Computed values

[r2SCAN] amorphous InGaZnO4 (cooled at 3 K/ps), Ga atom (bonded to 4 O at 1.80 to 1.90 Å), defect-free, quenched sample 3 (remark: such values missed their lab check; a learned potential made the glass): gallium-71 quadrupolar coupling C_Q = -20.8 MHz, asymmetry parameter η of the electric field gradient tensor = 0.69